Simulation summary

## Cu4 Sn1 in I4/m, no. 87, (001) plane strained biaxially by -1.6%
hybrid DFT (HSE06) results
near-Fermi-level density of states (DOS, window half-width ≈ 0.2 eV): 0.192 states/eV per atom
strain energy per atom: 2.614 meV/atom
average in-plane stress (tensile positive): -2.027 GPa

## C5 Hf1 Si2 W2 in R3m, no. 160
optB88-vdW results
remark: doubtful: the average over energy may be far from the value at the Fermi level itself, and can even change the other way
near-Fermi-level density of states (DOS, window half-width ≈ 0.2 eV): 0.335 states/eV per atom